DFT results

| Formula | Symmetry | System | Theory | Remark | Result | measured |
|---|---|---|---|---|---|---|
| tetragonal K2MgGeO4 | I-4 | - | r2SCAN | - | directional harmonic mean hole mass ⟨1/mh*⟩⁻¹ 3.584 m_0 | - |
| rhombohedral Au2ZnSb | R3m | - | rev-vdW-DF2 | - | formation enthalpy -0.06 eV atom⁻¹ | - |
| trigonal Mo3S5Te | P3m1 | - | SevenNet-0 (machine-learned potential) | doubtful: it includes the strain energy of another functional's geometry | formation enthalpy -0.73 eV atom⁻¹ | - |
| Ga4SnSb2Se | I-42m | - | SevenNet-l3i5+D3(BJ) (machine-learned potential) | without LO-TO splitting | highest Γ-point phonon frequency 232 cm⁻¹ | - |
| tetragonal HgBe4S5 | I-4m2 | ε = -3% along [110], all other strain components zero | HSE06 | - | calculated direct band gap 3.079 eV | - |
| Sc2S3 | P21/m | - | HSE06 | - | calculated direct band gap 2.421 eV | Sc2S3 (Fddd): band gap 2.8 eV |
| orthorhombic As2GeO5 | Cmc21 | - | SG4 | - | volume per atom 14.3 Å³ per atom | - |
| tetragonal GeS2 | I-42d | - | PBEsol | without LO-TO splitting | highest Γ-point phonon frequency 396 cm⁻¹ | - |